Relaxed structures from a DFT study of these cases:
- bis(ethylcyclopentadienyl)ruthenium adsorbed on a full inhibitor layer of (dimethylamino)trimethylsilane (bound by SiMe3(NMe2) → SiC3H9* + C2H6N*; 0.8 per nm²) on bare amorphous HfO2
- the reaction [C2H6N]* + Ru(EtCp)2 → EtCp* + [C2H6N]Ru(EtCp) (Ru(EtCp)2 = bis(ethylcyclopentadienyl)ruthenium) at a full inhibitor layer of (dimethylamino)trimethylsilane (bound by SiMe3(NMe2) → SiC3H9* + C2H6N*; 0.8 per nm²) on bare amorphous HfO2

They can include metastable forms and reference structures, such as a clean host or a free molecule. Learned potentials proposed many of the starting structures, and made any amorphous part.

A slab (C10H24Hf28O59Si), relaxed in r2SCAN+rVV10 with the first 49 atoms held:
122
Lattice="11.0452 0 0 -0.3012 10.8186 0 0 0 32.5" pbc="T T F"
H 3.936 6.808 6
O 4.147 7.473 6.655
H 0.503 1.544 7.021
H 2.618 3.776 7.005
O 1.034 0.885 7.479
O 1.971 3.436 7.627
H 6.892 8.544 7.691
O 1.544 9.102 7.869
O 9.528 8.735 8.066
Hf 3.057 7.979 8.209
H 4.377 10.627 8.22
O 2.018 6.307 8.3
O 4.565 9.685 8.312
O 6.901 8.257 8.61
Hf -0.088 9.996 8.559
O 10.165 4.413 8.75
Hf 2.333 1.742 8.914
O 4.261 1.958 8.916
Hf 1.026 4.792 8.981
H 6.879 6.044 8.958
O 9.872 0.572 9.287
O 6.962 5.309 9.578
O 7.571 2.533 9.751
Hf 8.725 8.243 9.782
O 1.72 0.124 9.932
Hf 5.617 9.168 10.042
O 1.548 3.061 10.13
Hf 8.717 4.309 10.109
O 3.958 7.954 10.117
Hf 5.618 2.347 10.356
O 9.403 6.454 10.389
O 10.53 9.066 10.431
O 5.564 0.263 10.567
Hf 8.797 1.012 10.78
O 7.66 9.826 10.836
O 0.983 5.385 10.872
O 5.046 4.194 10.951
O 6.887 7.56 10.973
O 9.74 2.813 11.216
Hf 6.206 5.764 11.69
O 1.466 8.172 11.661
Hf 0.733 10.249 11.7
Hf -0.152 6.857 11.828
Hf 0.517 3.438 11.92
O 7.726 4.499 11.956
O 4.279 2.079 12.061
O 6.846 1.814 12.203
Hf 3.387 7.977 12.179
O 5.192 9.052 12.168
O 9.836 0.149 12.331
O 0.886 1.437 12.32
O 4.153 6.119 12.254
O 2.828 10.161 12.542
Hf 5.12 0.292 12.646
O 10.33 5.029 12.599
Hf 4 4.085 12.685
Hf 7.38 8.721 12.743
O 9.398 8.037 12.83
O 2.12 3.673 13.121
O 6.725 6.875 13.401
Hf 7.448 3.066 13.631
O 5.731 4.364 13.649
O 6.647 10.43 13.58
O 0.45 9.893 13.72
O 0.495 6.796 13.933
Hf 10.708 1.013 14.017
O 10.937 3.113 14.215
O 3.089 8.048 14.29
O 4.417 0.347 14.519
O 8.704 1.639 14.454
O 8.384 4.694 14.647
Hf 10.389 5.136 14.586
O 3.452 4.917 14.795
Hf 10.277 8.522 14.773
O 7.896 8.622 14.922
Hf 2.298 10.116 14.852
O 1.516 1.191 15.023
O 6.151 2.44 15.073
Hf 1.915 3.246 15.076
Hf 7.569 6.497 15.165
Hf 7.635 10.718 15.272
O 9.668 10.402 15.434
Hf 2.14 6.774 15.608
Hf 5.114 4.106 15.749
O 9.557 6.746 15.66
O 0.985 4.934 15.783
O 0.994 8.524 15.8
O 3.582 2.677 15.995
O 6.266 5.658 16.303
Hf 4.855 1.031 16.364
O 6.607 0.083 16.661
O 3.075 10.589 16.664
H 4.828 7.618 17.118
H 8.532 3.738 17.168
H 8.533 1.979 17.283
C 3.898 7.17 17.432
O 5.503 2.871 17.538
C 3.67 5.788 17.682
H 2.572 8.917 17.698
H 1.7 3.589 17.84
H 4.436 5.029 17.799
C 2.714 7.852 17.759
C 8.391 2.898 17.855
C 1.745 6.888 18.142
C 2.353 5.614 18.151
H 0.724 7.108 18.418
H 9.178 2.943 18.609
C 1.766 4.333 18.647
H 10.712 4.872 18.591
Si 6.709 2.963 18.672
H 6.701 5.428 18.914
H 6.507 0.575 19.304
C 0.404 4.495 19.302
H 2.474 3.894 19.359
C 6.574 4.58 19.592
H 0.044 3.541 19.689
C 6.508 1.526 19.843
H 5.608 4.692 20.09
H 0.459 5.196 20.137
H 5.575 1.604 20.408
H 7.348 4.645 20.36
H 7.328 1.493 20.565
